Calculated properties

With DD-r2SCANH, we obtain for β-SrGeP2O8 a calculated smallest direct gap of 8.804 eV.
Calculations on Cd2Zn4S5Te in P3 (-1.5% biaxial strain in the (0001) plane) with GW (G0W0@HSE06) yield a calculated smallest direct gap of 3.075 eV.
With mBEEF, we obtain for hexagonal VCo3 in No. 194 a density of states within about 0.4 eV of the Fermi level of 0.720 states/eV per atom.
With GW (G0W0@HSE06), we obtain for Li3NbO8 in I-42m a calculated smallest direct gap of 6.211 eV.
With PBEsol+D3, we obtain for AlB6As7 in R3 a volume of 15 Å³ per atom.
Calculations on rhombohedral ordered In0.6Al0.4As in No. 166 with PET-MAD-S 1.6 (machine-learned potential) yield a formation energy of -0.2 eV per atom.
With r2SCAN+rVV10, we obtain for tetragonal Ni2InSn3 in No. 115 a density of states within about 0.4 eV of the Fermi level of 0.328 states/eV per atom and an energy relative to the Pn-3m order of 0.661 meV/atom.
Calculations on tetragonal Au2ZnSiS4 in No. 82 with LDA yield a calculated band gap of 0.5 eV.